Computed values

compound; symmetry; system; functional; IP [eV]
Y2WO6; P2/c; (100) surface, ending in half a plane of YO2 over O, from the bulk band edges; r2SCAN; 6.91